With ωB97X-D3(BJ), we obtain for the reactant complex of the gas-phase oxidative addition Ru(cymene) + HI → RuH(cymene)I (triplet; cymene: p-cymene) a total Hirshfeld charge on the first reactant's atoms of -0.11 e and a net spin population on the first reactant's atoms of 1.88.
With ωB97X-D3(BJ), we obtain for an intermediate of the gas-phase reaction Hf(CH3O)(MeCp)2(CH3) + cyclo[NHSiH2NHSiH2] → Hf(NHSiH2NHSiH2OCH3)(MeCp)2(CH3) (singlet, with both the old and the new bonds; second reactant: a molecular model of a silazane ring of two Si; surface modeled: silicon nitride) a total Hirshfeld charge on the first reactant's atoms of 0.19 e.
With ωB97X-D3(BJ), we obtain for an intermediate of the gas-phase insertion RhCl3 + SiH2 → Rh(SiH2Cl)Cl2 (singlet, with both the old and the new bonds) a total Hirshfeld charge on the first reactant's atoms of -0.21 e.
Calculations on the product complex for the gas-phase abstraction reaction RuCl4 + H → RuCl3 + HCl (doublet) with ωB97X-D3(BJ) (remark: spin-contaminated) yield a total Hirshfeld charge on the first reactant's atoms of -0.15 e and a net spin population on the first reactant's atoms of 1.00.
Calculations on the reactant complex of the gas-phase protolysis RhCl3 + CH3OH → Rh(CH3O)Cl2 + HCl (singlet) with ωB97X-D3(BJ) yield a total Hirshfeld charge on the first reactant's atoms of -0.18 e.